At the r²SCAN+rVV10 level, Sr3As4 (Fdd2) shows an average on-site IFC (Sr) of 72 N/m and an average on-site IFC (As) of 96 N/m.

According to r²SCAN+rVV10, As2Te2S (R-3m) has a convex hull distance ΔE_hull of 31 meV atom⁻¹, a cohesive energy of 2.88 eV atom⁻¹, a D_calc of 5.66 g/cm3 and a heat of formation with spin-orbit effects included of -0.034 eV atom⁻¹.

According to r²SCAN and r²SCAN+rVV10, Zn3HgTe4 (Pmn21) has a high-frequency dielectric constant of 8.55, a vibrational part of the static dielectric constant of 3.35, a refractive index n of 2.92, an optical birefringence of 0.040, an electronic zero-frequency reflectivity R(0) of 0.240 and an electronic polarizability of 40.4 Å³ per formula unit.

At the r²SCAN with spin–orbit coupling level, conduction electrons in diaspore (AlO2H) (Pnma) shows a S at carrier concentration 1e+18 cm⁻³ and T = 900 K of -522 uV/K, a S at carrier concentration 1e+19 cm⁻³ and T = 900 K of -326 uV/K and a S at carrier concentration 1e+20 cm⁻³ and T = 900 K of -146 uV/K.